We ran r²SCAN on the point defect Sr_K in K2CN2 (C2/m) (1-in-14 replacement) and found that its substitution energy E_sub is 0.9 eV.

When the point defect W_Ni in L12 MnNi3 (Pm-3m) (1-in-24 replacement) is calculated with r²SCAN (remark: doubtful: it includes the strain energy of another functional's geometry), the substitution energy E_sub is 1.2 eV.

We ran PBEsol on the point defect Zn_Cu in infinite-layer SrCuO2 (1-in-8 replacement) (remark: doubtful) and found that its substitution energy E_sub is -1.1 eV.

When the point defect Bi_Sn in Na3Sn2F6Cl (R-3c) (1-in-4 replacement) is calculated with SevenNet-0 (machine-learned potential), the substitution energy E_sub is 0.9 eV.

When the point defect Cd_Al in In3AlAsSb3 (P3m1) (1-in-4 replacement) is calculated with r²SCAN, the substitution energy E_sub is 0.2 eV.

When the point defect Al_Fe (next to 3 Co, 10 Fe and 1 Ge) in Fe6CoGe (R-3m) (1-in-24 replacement) is calculated with PBEsol, the substitution energy E_sub is -0.7 eV.

When the point defect Bi_Sn (site 3 of 3) in Sr2MgPt2Sn3 (Cm) (1-in-12 replacement) is calculated with HSE06, the substitution energy E_sub is 0.4 eV.

We ran PET-MAD-S 1.6 (machine-learned potential) on the point defect In_Cu in Cu (1-in-27 replacement) and found that its substitution energy E_sub is 0.4 eV.

When Ni substituting for Fe in Sr2FeNbO6 (Fm-3m) (1 in 4) is calculated with PBEsol (remark: not the ground state), the substitution energy E_sub is 1.0 eV.

When the point defect Ta_Nb in Ti2NbRu6Al3 (P-3m1) (1-in-4 replacement) is calculated with r²SCAN, the substitution energy E_sub is -0.3 eV.

When the point defect Cd_Cr in MgCr2O4 (I41/amd) (1-in-8 replacement) is calculated with PBEsol, the substitution energy E_sub is 3.1 eV.

We ran r²SCAN on Sn substituting for Cu in chalcopyrite CuGaTe2 (I-42d) (1 in 8) and found that its substitution energy E_sub is 2.2 eV.

When the point defect In_Zn in Zn3Ga2Se6 (R3) (1-in-9 replacement) is calculated with PBEsol, the substitution energy E_sub is 1.4 eV.

When the point defect Si_Al in CaAl2Se4 (Cccm) (1-in-12 replacement) is calculated with HSE06, the substitution energy E_sub is 3.1 eV.

When substitutional vanadium on the tantalum site (site 1 of 2) in MnTa2S4Se2 (P3m1) (1-in-8 replacement) is calculated with HSE06 (remark: not the ground state; doubtful: it includes the strain energy of another functional's geometry), the substitution energy E_sub is 0.2 eV.

When the point defect Si_Mo in Mo (1-in-32 replacement) is calculated with r²SCAN (remark: doubtful), the substitution energy E_sub is -0.6 eV.